| Compound | Symmetry | Case | Functional | Remark | Result |
|---|---|---|---|---|---|
| monoclinic HfSn3S7Se | Cm, no. 8 | As incorporated on the S sublattice (AsS) (site 5 of 7), 1/14 substitution | r2SCAN meta-GGA | doubtful: it includes the strain energy of another functional's geometry | substitution energy 2.15 eV |
| CsGaBiH | P3m1 | (11-20) surface, 11.3 Å film | AM05 | doubtful: it includes the strain energy of another functional's geometry | surface energy 0.30 J/m2 |